Crystal & Space group & Case & Theory & Nearest-neighbour W–Se distance, charge state +2 [Å] & Δr(W) from the lattice site, q = +2 [Å] & Nearest-neighbour W–Se distance, charge state +1 [Å] & Δr(W) from the lattice site, q = +1 [Å] & Nearest-neighbour W–Se distance, charge state 0 [Å] & Δr(W) from the lattice site, q = 0 [Å] \\
\hline
ordered Mg$_{0.25}$Zn$_{0.75}$Se & P-43m & W$_{Zn}$, alloy with an ordered atomic arrangement & HSE & 2.43 & 0.01 & 2.50 & 0.02 & 2.55 & 0.01 \\